According to DFT (r2SCAN), AlP (space group #216) (pure shear stress on the (111) plane in the [1̄1̄2] direction) has a d(Al–P) of the most stretched bond at shear strain γ = 17.5% of 2.402 Å, a d(Al–P) of the most stretched bond at shear strain γ = 21% of 2.419 Å and a d(Al–P) of the most stretched bond at shear strain γ = 24.5% of 2.441 Å.